compound  space group  functional  remark  bulk over shear modulus  longitudinal sound speed [km/s]  transverse sound speed [km/s]  mean sound speed [km/s]  Debye temperature [K]  minimum lattice thermal conductivity [W/(m K)]
MgFe2Rh3  P4/mmm  r²SCAN  metallic, and in good metals electrons carry most of the heat  1.80  5.89  3.33  3.70  458  1.2
K2Mo3As3  P-6m2  r²SCAN+rVV10  metallic, and in good metals electrons carry most of the heat  1.64  3.97  2.30  2.55  262  0.57
Zr5MoZn4  P4/mmm  r²SCAN  metallic, and in good metals electrons carry most of the heat  2.54  4.96  2.52  2.83  318  0.80
FeIr4Zn2Sn  P4/mmm  r²SCAN  metallic, and in good metals electrons carry most of the heat  2.41  4.85  2.51  2.81  344  0.93
Cs2S5O16  P21  r²SCAN  -  2.32  2.69  1.41  1.58  184  0.47
Ag2RhF8  C2/m  r²SCAN  -  3.05  3.26  1.56  1.75  218  0.62
Cu2ZnSiS4  Pc  r²SCAN  -  2.23  5.84  3.09  3.46  393  0.98
La4Mn6O19  I23  r²SCAN+U  metallic, and in good metals electrons carry most of the heat  1.98  6.56  3.60  4.02  527  1.5
CsMgAsO4  R-3  r²SCAN  -  1.90  4.47  2.48  2.77  322  0.80
In7Te10  R32  r²SCAN+rVV10  -  1.66  2.55  1.47  1.63  147  0.28
Sc4Ag3Au2  P-3m1  r²SCAN  metallic, and in good metals electrons carry most of the heat  4.62  3.76  1.54  1.74  193  0.53
NbZn3Ga3  R-3m  r²SCAN  metallic, and in good metals electrons carry most of the heat  1.61  5.23  3.05  3.38  393  0.96
La3Mg3PdAu2  P-62m  r²SCAN  metallic, and in good metals electrons carry most of the heat  3.28  3.46  1.61  1.81  185  0.43
BaZnMnF7  P21/c  r²SCAN+U  -  2.30  4.49  2.36  2.64  332  0.91
Rb2MgCdAs2  P-4m2  r²SCAN+rVV10  -  1.72  3.40  1.95  2.16  211  0.44
MgMn3Fe3P4  P-6m2  r²SCAN  metallic, and in good metals electrons carry most of the heat  1.86  7.08  3.96  4.41  570  1.6
SmTe2  P4/nmm  r²SCAN+rVV10  metallic, and in good metals electrons carry most of the heat  2.21  3.68  1.95  2.18  210  0.44
BiCoPtO6  P-31c  r²SCAN+U  -  1.62  5.21  3.04  3.37  447  1.2
AgInSnTe4  I-4  r²SCAN+rVV10  -  1.97  2.88  1.59  1.77  162  0.32
Mg14MnSn  Amm2  r²SCAN  metallic, and in good metals electrons carry most of the heat  1.72  5.56  3.18  3.53  376  0.85
Ta3W  R-3m  r²SCAN  metallic, and in good metals electrons carry most of the heat  3.25  4.31  2.01  2.27  261  0.69
Ba5AuBi2O  P4/mmm  r²SCAN+rVV10  metallic, and in good metals electrons carry most of the heat  2.01  2.98  1.63  1.82  162  0.31
YMn2Al2C  P4/mmm  r²SCAN  metallic, and in good metals electrons carry most of the heat  1.37  6.51  3.96  4.38  526  1.3
Rb3ScV2O8  P-3m1  r²SCAN  -  1.90  5.01  2.79  3.10  363  0.91
Y5Pd2Sb  I4/mcm  r²SCAN  metallic, and in good metals electrons carry most of the heat  2.98  4.03  1.94  2.18  220  0.50
Y3Ir7Ga2  R-3m  r²SCAN  metallic, and in good metals electrons carry most of the heat  2.29  4.84  2.55  2.85  327  0.82
Ba4YFe3O12  P-1  r²SCAN+U  -  3.39  5.09  2.34  2.64  324  0.93
Y2Pd4CuGa3  P-4m2  r²SCAN  metallic, and in good metals electrons carry most of the heat  4.80  4.35  1.76  1.99  226  0.64
AsS2  P21  r²SCAN+rVV10  -  1.44  3.17  1.91  2.11  222  0.48
ScZr4In5  P4/mmm  r²SCAN  metallic, and in good metals electrons carry most of the heat  1.80  4.69  2.65  2.94  313  0.71
Ba2Mg2Sb2O  P63/mmc  r²SCAN+rVV10  -  1.56  4.15  2.44  2.70  264  0.54
C2H13B11KNO  C2/m  r²SCAN+rVV10  -  2.22  4.30  2.28  2.55  358  1.1